| crystal | space group | case | functional | remark | binding energy to the dislocation in charge state +1 (positive = attractive) [eV] |
|---|---|---|---|---|---|
| silicon carbide (SiC) | P6_3mc | C-site N at the C-core 90° partial (Shockley type, basal plane), 4H polytype, Burgers vector 1/3⟨1-100⟩, line along ⟨11-20⟩, glide plane (0001), core structure: glide set, with the single-period reconstruction, one defect per 12.3 Å of line | HSE06 on r2SCAN geometries | the same calculation in r2SCAN missed its lab check in Si; the clean core has a lower form, which was corrected for | 0.55 |